Calculated properties

| Crystal | System | Functional | Remark | Result |
|---|---|---|---|---|
| the gas-phase reaction NiI2 → NiI + I | - | a collision-limit estimate on CCSD(T)//PBE0-D3(BJ) | not checked against measurements; spin-orbit coupling is treated only roughly; the program warned about an electronic state | log10 of the upper limit to the high-pressure-limit rate constant (s⁻¹) at 200 °C -10.2; log10 of the upper limit to the high-pressure-limit rate constant (s⁻¹) at 300 °C -5.5; log10 of the upper limit to the high-pressure-limit rate constant (s⁻¹) at 400 °C -2.3 |
| the gas-phase reaction Zr(NMe2)3(O2CH) → Zr(NMe2)3 + O2CH | - | a collision-limit estimate on CCSD(T)//PBE0-D3(BJ) | not checked against measurements; a large T1 diagnostic; the program warned about an electronic state | log10 of the upper limit to the high-pressure-limit rate constant (s⁻¹) at 200 °C -42.6; log10 of the upper limit to the high-pressure-limit rate constant (s⁻¹) at 300 °C -31.8; log10 of the upper limit to the high-pressure-limit rate constant (s⁻¹) at 400 °C -24.2 |
| the gas-phase reaction HfEt(OMe)3 → Hf(OMe)3 + Et | - | a collision-limit estimate on CCSD(T)//PBE0-D3(BJ) | not checked against measurements | log10 of the upper limit to the high-pressure-limit rate constant (s⁻¹) at 200 °C -12.7; log10 of the upper limit to the high-pressure-limit rate constant (s⁻¹) at 300 °C -7.0; log10 of the upper limit to the high-pressure-limit rate constant (s⁻¹) at 400 °C -2.9 |
| the gas-phase reaction BMe2(SiH3) → BMe2 + SiH3 | - | a collision-limit estimate on ωB97M(2)//PBE0-D3(BJ) | not checked against measurements | log10 of the upper limit to the high-pressure-limit rate constant (s⁻¹) at 200 °C -20.4; log10 of the upper limit to the high-pressure-limit rate constant (s⁻¹) at 300 °C -13.6; log10 of the upper limit to the high-pressure-limit rate constant (s⁻¹) at 400 °C -8.9 |
| the gas-phase reaction Ti(NiPr2)(OMe)3 → Ti(OMe)3 + NiPr2 | - | a collision-limit estimate on r²SCAN-D4//PBE0-D3(BJ) | not checked against measurements | log10 of the upper limit to the high-pressure-limit rate constant (s⁻¹) at 200 °C -11.5; log10 of the upper limit to the high-pressure-limit rate constant (s⁻¹) at 300 °C -5.9; log10 of the upper limit to the high-pressure-limit rate constant (s⁻¹) at 400 °C -1.9 |
| the gas-phase reaction [Ag(iPr-amd)]2 → 2 Ag(iPr-amd) | iPr-amd: N,N'-diisopropylacetamidinato | a collision-limit estimate on r²SCAN-D4//PBE0-D3(BJ) | not checked against measurements | log10 of the upper limit to the high-pressure-limit rate constant (s⁻¹) at 200 °C -15.5; log10 of the upper limit to the high-pressure-limit rate constant (s⁻¹) at 300 °C -9.1; log10 of the upper limit to the high-pressure-limit rate constant (s⁻¹) at 400 °C -4.6 |
| gas-phase reaction WOF4(AsH3) → WOF4 + AsH3 | - | a collision-limit estimate on PBE0-D3(BJ) | not checked against measurements; at the collision or kT/h limit | log10 of the upper limit to the high-pressure-limit rate constant (s⁻¹) at 200 °C 13.0 |
| the gas-phase reaction Sc(OAc)3 → Sc(OAc)2 + OAc | - | a collision-limit estimate on ωB97M(2)//PBE0-D3(BJ) | not checked against measurements | log10 of the upper limit to the high-pressure-limit rate constant (s⁻¹) at 200 °C -42.7; log10 of the upper limit to the high-pressure-limit rate constant (s⁻¹) at 300 °C -31.8; log10 of the upper limit to the high-pressure-limit rate constant (s⁻¹) at 400 °C -24.1 |
| gas-phase reaction W(CO)5(CNMe) → W(CO)4(CNMe) + CO | CNMe: methyl isocyanide | a collision-limit estimate on r²SCAN-D4//PBE0-D3(BJ) | not checked against measurements | log10 of the upper limit to the high-pressure-limit rate constant (s⁻¹) at 200 °C -3.2; log10 of the upper limit to the high-pressure-limit rate constant (s⁻¹) at 300 °C 0.6; log10 of the upper limit to the high-pressure-limit rate constant (s⁻¹) at 400 °C 3.3 |
| gas-phase reaction In(NMe2)3 → In(NMe2)2 + NMe2 | - | a collision-limit estimate on r²SCAN-D4//PBE0-D3(BJ) | not checked against measurements | log10 of the upper limit to the high-pressure-limit rate constant (s⁻¹) at 200 °C 0.4 |
| gas-phase reaction Co(triaz)2 → Co(triaz) + triaz | triaz: 1,3-diisopropyltriazenido | a collision-limit estimate on PBE0-D3(BJ) | not checked against measurements; a ground state's spin is unsure | log10 of the upper limit to the high-pressure-limit rate constant (s⁻¹) at 200 °C -20.3; log10 of the upper limit to the high-pressure-limit rate constant (s⁻¹) at 300 °C -13.2; log10 of the upper limit to the high-pressure-limit rate constant (s⁻¹) at 400 °C -8.1 |
| gas-phase reaction Mo(CO)5(PH3) → Mo(CO)5 + PH3 | - | a collision-limit estimate on PBE0-D3(BJ) | not checked against measurements | log10 of the upper limit to the high-pressure-limit rate constant (s⁻¹) at 200 °C 1.3; log10 of the upper limit to the high-pressure-limit rate constant (s⁻¹) at 300 °C 4.2; log10 of the upper limit to the high-pressure-limit rate constant (s⁻¹) at 400 °C 6.1 |
| gas-phase reaction LaCp2(NEt2) → LaCp2 + NEt2 | - | a collision-limit estimate on ωB97M(2)//PBE0-D3(BJ) | not checked against measurements | log10 of the upper limit to the high-pressure-limit rate constant (s⁻¹) at 200 °C -17.5; log10 of the upper limit to the high-pressure-limit rate constant (s⁻¹) at 300 °C -10.9; log10 of the upper limit to the high-pressure-limit rate constant (s⁻¹) at 400 °C -6.2 |
| gas-phase reaction Ti(NCO)(OMe)3 → Ti(OMe)3 + NCO | - | a collision-limit estimate on r²SCAN-D4//PBE0-D3(BJ) | not checked against measurements | log10 of the upper limit to the high-pressure-limit rate constant (s⁻¹) at 200 °C -29.0; log10 of the upper limit to the high-pressure-limit rate constant (s⁻¹) at 300 °C -20.5; log10 of the upper limit to the high-pressure-limit rate constant (s⁻¹) at 400 °C -14.5 |
| gas-phase reaction MoF5(OtBu) → MoF5 + OtBu | - | a collision-limit estimate on ωB97M-V//PBE0-D3(BJ) | not checked against measurements; unsure, as CCSD(T) disagrees | log10 of the upper limit to the high-pressure-limit rate constant (s⁻¹) at 400 °C -0.4 |
| gas-phase reaction Ga(SiH3)Cl2 → Ga(SiH3)Cl + Cl | - | a collision-limit estimate on ωB97M(2)//PBE0-D3(BJ) | not checked against measurements | log10 of the upper limit to the high-pressure-limit rate constant (s⁻¹) at 200 °C -29.0; log10 of the upper limit to the high-pressure-limit rate constant (s⁻¹) at 300 °C -20.9; log10 of the upper limit to the high-pressure-limit rate constant (s⁻¹) at 400 °C -15.3 |
| the gas-phase reaction ZrCl3(OPh) → ZrCl3 + OPh | - | a collision-limit estimate on CCSD(T)//PBE0-D3(BJ) | not checked against measurements | log10 of the upper limit to the high-pressure-limit rate constant (s⁻¹) at 200 °C -26.9; log10 of the upper limit to the high-pressure-limit rate constant (s⁻¹) at 300 °C -18.9; log10 of the upper limit to the high-pressure-limit rate constant (s⁻¹) at 400 °C -13.3 |
| gas-phase reaction Ru(Me-amd)2(CO)2 → Ru(Me-amd)(CO)2 + Me-amd | Me-amd: N,N'-dimethylacetamidinato | a collision-limit estimate on ωB97M-V//PBE0-D3(BJ) | not checked against measurements | log10 of the upper limit to the high-pressure-limit rate constant (s⁻¹) at 400 °C -1.6 |
| gas-phase reaction MoCl4(NCMe)2 → MoCl4(NCMe) + MeCN | NCMe: acetonitrile | a collision-limit estimate on ωB97M(2)//PBE0-D3(BJ) | not checked against measurements | log10 of the upper limit to the high-pressure-limit rate constant (s⁻¹) at 200 °C 12.5 |
| gas-phase reaction AuMe3(NCMe) → AuMe3 + MeCN | NCMe: acetonitrile | a collision-limit estimate on CCSD(T)//PBE0-D3(BJ) | not checked against measurements | log10 of the upper limit to the high-pressure-limit rate constant (s⁻¹) at 200 °C 8.7; log10 of the upper limit to the high-pressure-limit rate constant (s⁻¹) at 300 °C 10.3; log10 of the upper limit to the high-pressure-limit rate constant (s⁻¹) at 400 °C 11.4 |
| gas-phase reaction YCl3(thf) → YCl3 + THF | thf: tetrahydrofuran | a collision-limit estimate on CCSD(T)//PBE0-D3(BJ) | not checked against measurements | log10 of the upper limit to the high-pressure-limit rate constant (s⁻¹) at 200 °C 0.5 |
| the gas-phase reaction NbF5(PH3) → NbF5 + PH3 | - | a collision-limit estimate on ωB97M-V//PBE0-D3(BJ) | not checked against measurements; at the collision or kT/h limit | log10 of the upper limit to the high-pressure-limit rate constant (s⁻¹) at 400 °C 13.1 |
| gas-phase reaction TiMe(OMe)3 → Ti(OMe)3 + Me | - | a collision-limit estimate on PBE0-D3(BJ) | not checked against measurements | log10 of the upper limit to the high-pressure-limit rate constant (s⁻¹) at 200 °C -6.7; log10 of the upper limit to the high-pressure-limit rate constant (s⁻¹) at 300 °C -2.3; log10 of the upper limit to the high-pressure-limit rate constant (s⁻¹) at 400 °C 0.9 |
| the gas-phase reaction Ti(C5Me5)H3 → Ti(C5Me5)H2 + H | - | a collision-limit estimate on r²SCAN-D4//PBE0-D3(BJ) | not checked against measurements; a structure keeps a stray imaginary mode | log10 of the upper limit to the high-pressure-limit rate constant (s⁻¹) at 200 °C -10.7; log10 of the upper limit to the high-pressure-limit rate constant (s⁻¹) at 300 °C -5.8; log10 of the upper limit to the high-pressure-limit rate constant (s⁻¹) at 400 °C -2.4 |
| gas-phase reaction Mo(CO)5(NCMe) → Mo(CO)4(NCMe) + CO | NCMe: acetonitrile | a collision-limit estimate on CCSD(T)//PBE0-D3(BJ) | not checked against measurements | log10 of the upper limit to the high-pressure-limit rate constant (s⁻¹) at 200 °C 2.1; log10 of the upper limit to the high-pressure-limit rate constant (s⁻¹) at 300 °C 5.0; log10 of the upper limit to the high-pressure-limit rate constant (s⁻¹) at 400 °C 6.9 |
| gas-phase reaction MnCp(CO)2(CNMe) → MnCp(CO)(CNMe) + CO | CNMe: methyl isocyanide | a collision-limit estimate on r²SCAN-D4//PBE0-D3(BJ) | not checked against measurements | log10 of the upper limit to the high-pressure-limit rate constant (s⁻¹) at 300 °C -1.5; log10 of the upper limit to the high-pressure-limit rate constant (s⁻¹) at 400 °C 1.6 |